Compound & Space group & System & Theory & Remark & Result & observed \\
\hline
Pt6ZnAl & P4/mmm & - & PBEsol & doubtful: it includes the strain energy of another functional's geometry & heat of formation -0.54 eV per atom & - \\
ZrSiO4 & P4/nbm & +1.5% shear strain between [100] and [001] & PBEsol & doubtful & electron band mass 1.94 m₀ & - \\
BaPb2Zr3O9 & Amm2 & +3% uniaxial strain along [100] & PBEsol & - & d$_{max}$ from Pb to its first coordination shell 2.350 angstrom; mean strain normal to the load axis -0.677 % & - \\
ordered W$_{0.5}$Mo$_{0.5}$Se$_2$ & - & free-standing 2D crystal, strained +1.6% along both in-plane axes & HSE06@PBE & - & ionization potential 5.42 eV & - \\
pyrochlore La2Ti2O7 & Fd-3m & +3% biaxial strain in the (110) plane & HSEsol & - & computed band gap 4.16 eV & unstrained La2Ti2O7 (monoclinic perovskite, P21): band gap 3.8 eV \\
Mg4Cu4S5Se3 & R3m & - & PET-OMat-S (machine-learned potential) & - & C44 2.83 GPa; isotropic Poisson ratio (VRH) 0.432 & - \\
CaCr$_2$B$_2$O$_7$ & R-3c, #167 & - & PBE+U & - & cell parameter a 4.914 angstrom; lattice parameter c 51.29 angstrom & - \\
Pt7Ge2Si2 & P3m1 & - & SevenNet-l3i5 (machine-learned potential) & - & heat of formation -0.44 eV per atom & - \\
YSc$_3$AlN$_5$ & Cm, #8 & +1% (010) biaxial strain, out-of-plane dimension fixed & PBEsol & - & mean NN distance 2.158 angstrom; shortest N–neighbor distance in the first coordination shell 2.066 angstrom & - \\
Sn$_2$CGe & P3m1, #156 & -1% [0001] uniaxial strain & AM05 & - & atomic volume 22.3 Å3/atom & - \\
ordered NaTa$_{0.5}$Nb$_{0.5}$O$_3$ & R3, #146 & - & PBE & doubtful & shortest Na–neighbor distance in the first coordination shell 2.458 angstrom & - \\
B3SbN2As2 & P3m1 & - & PBEsol & - & density 5.439 g/cc; mean NN distance 1.766 angstrom; cell parameter a 3.051 angstrom; lattice parameter c 12.57 angstrom; mean distance between the antimony site and the 3 closest atoms 2.224 angstrom & - \\